{"compound": "ZB indium monophosphide", "system": "complex formed by N replacing P and Mg replacing In (N_P–Mg_In), lowest-energy structure taken separately for each charge", "method": "r²SCAN", "Ω_rel for q = -1 with EF at the valence-band maximum [Å³]": -29.8, "ΔV_rel (q = -1, EF = EC) [Å³]": -43.5, "strain derivative of the defect formation energy, dE_f/dε, for biaxial tension in the (001) plane, q = -1, EF at the VBM [meV/%]": 115, "dE_f/dε for uniaxial stress ∥ [110] (ε > 0 in tension, q = -1, EF = E_VBM, min. over orientations) [meV/%]": 56, "max. dE_f/dε over orientations (uniaxial stress ∥ [110], tensile ε > 0, q = -1, EF = E_VBM) [meV/%]": 59}
{"compound": "the reaction Ti(N(CH3)2)3(Cp)* + H* → Ti(N(CH3)2)3* + CpH* on N/Ti-terminated TiN(100)", "method": "optB88-vdW//rev-vdW-DF2", "remark": "this method puts whole depositions too far uphill", "ΔE of reaction with adsorbates at infinite separation [eV]": -0.91}
{"compound": "an O vacancy near the interface of HfO2/SiO2 on Si(001) (model 2)", "system": "4.6 Å into the amorphous HfO2 from interface 3, the second interface of SiO2 with HfO2, at a site bonded to 3 Hf, Fermi level at the VBM of Si, against O2 molecules", "method": "HISS", "remark": "one site in one model; a lower structure may be missing; not checked against measurements", "ΔEf, charge state +2 [eV]": 3.89}
{"compound": "4H-carborundum", "space_group": "No. 186", "system": "complex formed by vanadium replacing Si and a Si-on-C antisite, 4H polytype, charge -1, spin 1, on the quasi-cubic site of C and the quasi-cubic site of Si, about C3v symmetry, nucleus: Si with 4 C at 1.89 to 1.91 Å, 4.33 Å from the atom with the most spin", "method": "DD-PBE0 on HSE06 geometries", "Voronoi spin population of the atom [electrons]": 0.004}
{"compound": "reaction Al(CH3CH(CH2)CH3)F2* → AlF2* + CH3CH(CH2)CH3* on Al/Ru-terminated RuAl(110)", "method": "harmonic transition-state theory on r2SCAN+rVV10//rev-vdW-DF2", "remark": "the same calculation in rev-vdW-DF2 missed its lab check on barriers; the slab's lower magnetic state isn't used", "log₁₀ of the forward rate constant kf (s⁻¹) at 200 °C": 11.7, "log₁₀ of the forward rate constant kf (s⁻¹) at 300 °C": 11.9, "log₁₀ of the forward rate constant kf (s⁻¹) at 400 °C": 12.0, "300 °C reverse rate constant per site at unit coverages, log10(k/s⁻¹)": 9.1, "base-10 logarithm of the reactive sticking coefficient at 300 °C": 0.0}
{"compound": "H-occupied O vacancy in amorphous In-Si oxide with In:Si = 14:1", "method": "HSE06", "remark": "a learned potential made the glass; not checked against measurements; the RPA puts such levels lower in energy; some of its traps are shallow in r2SCAN, and may ionise in a larger cell; leaves out sites that trap nothing; at some sites another trap is over 1 eV lower", "standard deviation of the (+1/-1) charge transition level over sites [eV]": 0.39, "σ of ε(+1/-1) over sites, after any downhill hop at each charge [eV]": 0.45}
{"compound": "reaction HfCp(NH)Cl* → Hf(NH)Cl* + (Cp)* on Hf/N-terminated HfN(100)", "method": "harmonic transition-state theory on rev-vdW-DF2", "remark": "this method missed its lab check on barriers; the barrier may be too low, as DFT didn't follow the whole path; a much lower path may exist; DFT didn't follow the whole path", "log₁₀ of the forward rate constant kf (s⁻¹) at 200 °C": -2.0, "log₁₀ of the forward rate constant kf (s⁻¹) at 300 °C": 0.7, "log₁₀ of the forward rate constant kf (s⁻¹) at 400 °C": 2.5, "300 °C reverse rate constant per site at unit coverages, log10(k/s⁻¹)": 3.6}
{"compound": "8-formula-unit perovskite BaTiO3 cell containing 2 Gd in place of Ba and 1 vacant Ba site", "system": "most stable configuration found, fully relaxed (zero stress), space group P4mm, a ≤ b ≤ c in pseudocubic setting, single domain, clamped, 0 K", "method": "r2SCAN+rVV10 with PBEsol's Born charges and ε∞", "remark": "this method missed its lab check; functionals give different forms of the perovskite cell; the cell is polar, so this may be a frozen ferroelectric's response", "average static dielectric constant": 45.7, "a-axis static dielectric constant": 60.0, "zero-frequency dielectric constant for E ∥ b": 60.0, "static dielectric constant along c": 17.0}
{"compound": "acid hydrolysis of the Si–O bond in SiF3-OGa(OH)2(H2O) (gallium silicate cluster model) with H3O⁺ in aqueous solution", "system": "1 M etchant, 3 more waters treated explicitly, associative channel", "method": "ωB97M-V/C-PCM//B3LYP-D4", "remark": "this method missed its lab check; includes the metal's uptake of water; the metal may hold too few waters; forms with a further bridge, which can be much lower, were left out", "relative Gibbs free energy of transition state 4 at 25 °C (Si–O bond cleavage and H transfer, separated reactants = 0) [kJ/mol]": 12.9, "ΔG(separated reactants → product complex) at 25 °C [kJ/mol]": -6.6}
{"compound": "monoclinic hafnium(IV) oxide", "space_group": "No. 14", "system": "complex formed by a H interstitial and Ca replacing Hf (H_i–Ca_Hf), total spin moment of 1 μB in the 0 charge state and 0 μB in the -1 charge state", "method": "HISS", "remark": "one charge is never the lowest (negative U); such values missed their lab check", "effective phonon frequency ħΩ for charge state 0 in the 0/-1 configuration coordinate diagram [meV]": 27, "Franck–Condon relaxation energy in charge state -1 after a vertical transition from charge state 0 [eV]": 1.61, "Huang–Rhys factor for lattice relaxation after the charge-state change 0 → -1, evaluated in charge state -1": 50, "effective phonon frequency ħΩ for charge state -1 in the 0/-1 configuration coordinate diagram [meV]": 29, "photoluminescence linewidth at 0 K for recombination of a conduction-band electron with the defect in charge state 0 [eV]": 0.58}
{"compound": "cubic palladium", "space_group": "No. 225", "system": "substitutional V on the Pd site at the 1/2⟨110⟩ edge dislocation, 1/2⟨110⟩(111) slip system, dislocation line along ⟨112⟩, one defect every 9.5 Å along the dislocation", "method": "PBEsol", "distance between V and its closest neighboring atom in the bulk [angstrom]": 2.68, "net charge on the vanadium atom from Löwdin population analysis, in the bulk [e]": 0.45}
{"compound": "cubic TiRu", "space_group": "No. 221", "system": "Hf replacing Ru (Hf_Ru), rich limits from the elemental reference phases or the onset of spontaneous vacancy formation, neglecting secondary compound phases", "method": "optB86b-vdW on r2SCAN geometries", "remark": "not checked against measurements; may not be converged with the cell's size", "solution energy of Hf under Ru-rich conditions, relative to bulk Hf [eV]": 2.59, "solution energy of Hf under Ti-rich conditions, relative to bulk Hf [eV]": 1.06}
{"compound": "amorphous Hf0.5Zr0.5O2 film on amorphous SiO2", "system": "interstitial H (charge -2; spin moment 1 μB; 4.5 Å into the amorphous Hf0.5Zr0.5O2 from the interface; nearest its centre are H at 0.0 Å, Zr at 1.9 Å and Hf at 2.2 Å) in a stack", "method": "PBEsol on HSE06 geometries", "remark": "atoms' shifts narrowly missed their lab check; one small model of the interface; includes a wider rearrangement of the stack", "defect-induced Zr 3d BE shift in the initial-state approximation (one atom, 3.5 Å from the defect center) [eV]": -0.82, "defect-induced O 1s BE shift in the initial-state approximation (one atom, 3.6 Å from the defect center) [eV]": -0.01, "defect-induced Zr 3d BE shift in the initial-state approximation (one atom, 3.7 Å from the defect center) [eV]": -0.27}
{"compound": "CH3CH2OH* → CH3CHOH* + H* on Ir(111) already carrying 2.9 × 10¹⁴ CH2CHCH2/cm²", "system": "supercell area of 1.03 nm²", "method": "rev-vdW-DF2", "remark": "this method missed its lab check on clean surfaces' barriers; any barrier to entering the layer is left out", "transition-state energy relative to the gas-phase reactant [eV]": 0.27}
{"compound": "theta-TaN(0001) terminated by Ta", "system": "ordered monolayer of the phosphonic acid C12H27O3P (R-PO(OH)2 → RPO3H* + ½ H2, R = dodecyl), 4.48 × 10¹⁴ molecules/cm², 1 per cell", "method": "BEEF-vdW on rev-vdW-DF2 geometries", "remark": "not checked against measurements; the uncoated surface has a lower, rebuilt form", "SAM formation energy per molecule vs the unfunctionalized surface and gas-phase precursor (negative if exothermic) [eV]": -3.35}
{"compound": "(10-10) slab in vacuum with 6 cation layers cleaved from bulk wurtzite GaN (space group P6_3mc)", "system": "2×1 cell, bare, 1 In_Ga per 33 Å² cell, dopants in the second cation layer", "method": "r2SCAN on r2SCAN+rVV10 geometries", "remark": "the same calculation in r2SCAN+rVV10 missed its lab check", "In segregation energy relative to the film center, negative when favorable [eV per In]": -0.084}